With HSE06 hybrid DFT, we obtain for a Ga dopant on a Ti site in rutile TiO2 (charge 0, spin 1/2, about C1 symmetry, nucleus: Ti with 6 O at 1.84 to 2.14 Å, 2.14 Å from the atom with the most spin) a ⁴⁷Ti hyperfine matrix eigenvalue with the smallest absolute value of 2.48 MHz, an intermediate-magnitude principal value of the ⁴⁷Ti hyperfine tensor of 2.86 MHz, a principal value of A(⁴⁷Ti) with the largest magnitude of 3.12 MHz and a core contribution to A_iso(⁴⁷Ti) of -1.02 MHz. With HSE06 hybrid DFT, we obtain for a complex of a Ti dopant on a Si site and a vacancy on the C sublattice in 4H-SiC (4H polytype, charge -1, spin 1/2, on the hexagonal site of C and the quasi-cubic site of Si, about Cs symmetry, nucleus: Ti with 3 C at 2.07 to 2.19 Å and 1 Si at 2.63 Å, part of the defect and with the most spin) (remark: transition-metal guests' couplings missed their lab check; much of the isotropic part may be the PAW potential's error; the orbital term is left out, and may be large) a ⁴⁷Ti hyperfine matrix eigenvalue with the smallest absolute value of 3.59 MHz, an intermediate-magnitude principal value of the ⁴⁷Ti hyperfine tensor of 13.1 MHz, a principal value of A(⁴⁷Ti) with the largest magnitude of -17.5 MHz and a core contribution to A_iso(⁴⁷Ti) of 12.8 MHz. With HSE06 hybrid DFT, we obtain for a vacancy of Ti in tetragonal SrTiO3 (I4/mcm) (charge -1, spin 1/2, about C1 symmetry, nucleus: Ti with 6 O at 1.78 to 2.39 Å, 3.39 Å from the atom with the most spin) (remark: this charge is never the stable one; the state is in doubt; some of the distortion may be the host's own) a ⁴⁷Ti hyperfine matrix eigenvalue with the smallest absolute value of 0.52 MHz, an intermediate-magnitude principal value of the ⁴⁷Ti hyperfine tensor of 0.55 MHz, a principal value of A(⁴⁷Ti) with the largest magnitude of -2.16 MHz and a core contribution to A_iso(⁴⁷Ti) of 0.05 MHz. Calculations on a Ti dopant on a Zr site in monoclinic ZrO2 (charge -2, spin 1, about C1 symmetry, nucleus: Ti with 7 O at 2.15 to 2.35 Å, part of the defect and with the most spin) with HSE06 hybrid DFT (remark: transition-metal guests' couplings missed their lab check; much of the isotropic part may be the PAW potential's error; the orbital term is left out, and may be large) yield a ⁴⁷Ti hyperfine matrix eigenvalue with the smallest absolute value of 33.8 MHz, an intermediate-magnitude principal value of the ⁴⁷Ti hyperfine tensor of 40.4 MHz, a principal value of A(⁴⁷Ti) with the largest magnitude of 44.9 MHz and a core contribution to A_iso(⁴⁷Ti) of 48.8 MHz. Calculations on a complex of a Ti dopant on a Si site and a H interstitial defect in beta-Si3N4 (charge -2, spin 1/2, about Cs symmetry, nucleus: Ti with 1 H at 1.78 Å and 4 N at 1.93 to 2.07 Å, part of the defect and with the most spin) with HSE06 hybrid DFT (remark: transition-metal guests' couplings missed their lab check; much of the isotropic part may be the PAW potential's error; the orbital term is left out, and may be large) yield a ⁴⁷Ti hyperfine matrix eigenvalue with the smallest absolute value of 23.3 MHz, an intermediate-magnitude principal value of the ⁴⁷Ti hyperfine tensor of 24.0 MHz, a principal value of A(⁴⁷Ti) with the largest magnitude of 70.3 MHz and a core contribution to A_iso(⁴⁷Ti) of 53.6 MHz. Calculations on a Ti dopant on a Hf site in monoclinic HfO2 (P21/c) (charge +1, spin 1/2, about C1 symmetry, nucleus: Ti with 7 O at 1.88 to 2.24 Å, part of the defect, 2.07 Å from the atom with the most spin) with HSE06 hybrid DFT (remark: transition-metal guests' couplings missed their lab check; much of the isotropic part may be the PAW potential's error; the orbital term is left out, and may be large) yield a ⁴⁷Ti hyperfine matrix eigenvalue with the smallest absolute value of 2.68 MHz, an intermediate-magnitude principal value of the ⁴⁷Ti hyperfine tensor of 3.41 MHz, a principal value of A(⁴⁷Ti) with the largest magnitude of 3.60 MHz and a core contribution to A_iso(⁴⁷Ti) of -1.80 MHz.